[PBEsol] tetragonal HfZrSi2O8 in No. 119, neutral V_O defect (site 2 of 2), simulation box of 36 atoms: calculated largest Eg near the Fermi energy = 2.609 eV, calculated energy gap between occupied and unoccupied states = 2.609 eV